{"compound": "InAl5As3Sb3", "space_group": "P3m1", "system": "-1.5% biaxial strain in the (11-20) plane", "method": "HSE", "strain normal to the (11-20) plane [%]": 0.976}
{"compound": "CdHg2ZnTe2S2", "space_group": "Amm2", "method": "HISS", "mean electron effective mass [electron masses]": 0.10}
{"compound": "AlGa3P2Sb2", "space_group": "Cmm2", "system": "uniaxially strained by +4.5% along [001], zero transverse strain", "method": "rVV10+SOC", "energy relative to the unstrained cell [meV/atom]": 14.15, "uniaxial stress, positive in tension [GPa]": 3.864}
{"compound": "Hf2ZrS4Se2", "space_group": "P3m1", "method": "rVV10", "elastic constant C13 [GPa]": 11.23, "elastic constant C33 [GPa]": 42.60, "elastic constant C44 [GPa]": 10.10, "Poisson's ratio (Hill average)": 0.239}
{"compound": "ZrCu2Sn intermetallic", "space_group": "Fm-3m", "method": "PBEsol+SOC", "lowest optical phonon at the zone centre (negative if imaginary) [cm⁻¹]": 126.4}
{"compound": "AsFCl2", "space_group": "Cm", "system": "under 4.5 GPa pressure", "method": "HSE06+D3(BJ)", "volume [Å³ per atom]": 20}
{"compound": "Ba2ZrPbO6", "space_group": "Fm-3m", "system": "+0.5% uniaxial strain along [111]", "method": "HSE", "theoretical band gap [eV]": 3.8}
{"compound": "ScAgGeO4", "space_group": "I-4", "method": "GGA-PBEsol", "remark": "without LO-TO splitting", "highest zone-center phonon frequency [cm⁻¹]": 794}